Computed values

r2SCAN meta-GGA predicts that La2Ni4InSb3 [P-4m2] has a C_abs/V of a small sphere in water (400–700 nm) of 17 μm²/μm³ and a C_abs/V of a small sphere in water (700–1350 nm) of 8.8 μm²/μm³.
r2SCAN meta-GGA gives Ba2IrPtZn6 [Fm-3m] a C_abs/V of a small sphere in water (400–700 nm) of 10 μm²/μm³ and a C_abs/V of a small sphere in water (700–1350 nm) of 10 μm²/μm³.